Computed values

According to PBE+D3(BJ), As substituting for O in SrCaO2 [R-3m] (1 in 14) (remark: doubtful: it includes the strain energy of another functional's geometry) has an energy of substitution of 7.0 eV.
At the PBE+D3(BJ) level, F substituting for O in stishovite (SiO2) [P42/mnm] (1 in 16) (remark: doubtful: it includes the strain energy of another functional's geometry) shows an energy of substitution of 4.5 eV.
According to DFT-PBE, nitrogen substituting for phosphorus (NP) (next to 4 In) in Al₃In₃P₂Sb₄ [No. 156] (1 out of 6) has an energy of substitution of 1.7 eV.
According to PBE+D3(BJ), lead substituting for indium (PbIn) in InTe [No. 194] (1 out of 16) has an energy of substitution of 0.9 eV.
According to DFT-PBEsol, Al substituting for Si (site 1 of 2) in 4H-SiC [P63mc] (1 in 16) (remark: doubtful: it includes the strain energy of another functional's geometry) has an energy of substitution of 1.8 eV.
At the MACE-MPA-0 (machine-learned potential) level, copper substituting for ruthenium (CuRu) in Al₂Ru [No. 139] (1 out of 9) shows an energy of substitution of 2.1 eV.
At the SevenNet-l3i5 (machine-learned potential) level, nitrogen substituting for oxygen (NO) (site 2 of 4) in Ca₂GeO₄ [No. 14] (1 out of 16) shows an energy of substitution of 5.3 eV.
At the MACE-MPA-0 (machine-learned potential) level, antimony substituting for germanium (SbGe) in Si₆C₅Ge [No. 1] (1 out of 4) shows an energy of substitution of 1.6 eV.
At the DFT-PBE level, Sn substituting for Al (site 2 of 2) in InGa2Al5N8 [P-42m] (1 in 10) shows an energy of substitution of 4.9 eV.
According to SevenNet-0 (machine-learned potential), carbon substituting for nitrogen (CN) (site 3 of 3) in TiZrHfN₃ [No. 5] (1 out of 15) has an energy of substitution of 1.4 eV.
According to DFT (LDA), silicon substituting for aluminum (SiAl) (site 2 of 2) in AlGaO₃ [No. 146] (1 out of 8) (remark: doubtful: it includes the strain energy of another functional's geometry) has an energy of substitution of 3.2 eV.
According to PET-OMat-S (machine-learned potential), Cl substituting for S in a sheet of GeSSe (1 in 12) has an energy of substitution of -1.2 eV.